First-principles data

Calculations on a Cd vacancy (V_{Cd}) in ZnCd2Hg2Se5 (I-4m2) (growth conditions giving the lowest defect formation energy) with r²SCAN+rVV10 with HSE06 band edges (remark: further charges may be stable) yield a defect formation energy ΔH_D,q (q = +2, E_F = E_V) of 1.27 eV, a defect formation energy ΔH_D,q (q = +1, E_F = E_V) of 1.74 eV, a defect formation energy ΔH_D,q (q = 0, E_F = E_V) of 1.69 eV and a defect formation energy ΔH_D,q (q = -2, E_F = E_V) of 2.29 eV. Calculations on interstitial Ti in Hf3TiO8 (P-1) with r²SCAN with HSE06 band edges (remark: further charges may be stable) yield a (+4/+3) charge transition level above the VBM of 2.03 eV, a (+4/+3) charge transition level below the CBM of 2.56 eV, a (+3/+2) charge transition level above the VBM of 3.00 eV and a (+3/+2) charge transition level below the CBM of 1.59 eV.